DFT results

optB86b-vdW run on CN2O2Y2 [P-3m1], (11-20) surface, 5.5 Å thick finished: IP = 4.6 eV
r²SCAN+rVV10 run on HfSSe3Sn [Pm], sheet, thickness of 3 layers finished: IP = 6.2 eV
r2SCAN run on lithium yttrium sulfide LiYS2 [I41/amd], (001) surface, 11.0 Å thick finished: IP = 5.1 eV
r2SCAN run on Cl2N2O4PdRb2 [Cmce], (100) surface, 7.6 Å thick finished: IP = 5.2 eV
rVV10 run on Hf3ZrTiSe10 [Cm], sheet, 1 layer finished: IP = 5.6 eV
PBEsol run on AgIn2SbTe2 [Cmc21], (110) surface, 13.7 Å film finished: IP = 4.5 eV
HISS run on potassium copper sulfide KCuS [Pnma], (001) surface, 9.3 Å thick finished: IP = 4.9 eV
vdW-DF-cx run on Cl2PtTe [P-1], sheet, thickness of 2 layers finished: IP = 6.9 eV
HSE06 run on Al2Ga2NP3 [P3m1], (11-20) surface, 7.3 Å thick finished: IP = 6.0 eV
HSE06 run on indium tin selenide In2SnSe [I-42d], (110) surface, 6.7 Å thick finished: IP = 4.7 eV
vdW-DF3-opt2 run on YTaN2O [Pmc21], (010) surface, 6.1 Å film finished: IP = 5.4 eV
LDA run on hafnium platinum sulfide HfPtS4 [C2/m], sheet, 1-layer slab finished: IP = 6.0 eV
r2SCAN run on beryllium zinc selenide BeZn3Se4 [I-42m], (100) surface, 11.0 Å thick finished: IP = 6.2 eV
r2SCAN run on LiSrAs [Pnma], (010) surface, 6.7 Å film finished: IP = 3.3 eV
r²SCAN+rVV10 run on high-pressure orthorhombic iron tetraphosphide, (110) surface, 8.9 Å thick finished: IP = 5.5 eV
r2SCAN run on KSbF6 [Fm-3m], (001) surface, 9.0 Å film finished: IP = 10.3 eV
r2SCAN run on AuSbTe [C2/c], (110) surface, 8.4 Å thick finished: IP = 5.0 eV
GAM run on rubidium titanium selenide RbTiSe2 [C2/c], (001) surface, 11.0 Å thick finished: IP = 3.9 eV
r2SCAN run on In2AlAs2Sb [I-4m2], (100) surface, 6.5 Å film finished: IP = 4.9 eV
r²SCAN+D4 run on Ca2LaSbO6 [P21/c], (001) surface, 8.2 Å film (remark: doubtful: the cells may differ in a second way, such as a distortion that only some of them made, so their differences needn't come from the stated change) finished: IP = 4.9 eV
HSE06 run on F2OSb2Sr2Zr2 [I4/mmm], (100) surface, 4.3 Å thick finished: IP = 3.3 eV
r2SCAN run on Pb3S2Se [P21/m], (010) surface, 6.0 Å thick finished: IP = 4.6 eV
HSE06 run on nickel tungstate [P21/c], (010) surface, 4.7 Å thick finished: IP = 9.1 eV
HSE12s run on NiPS [Pca21], (110) surface, 7.7 Å thick finished: IP = 5.6 eV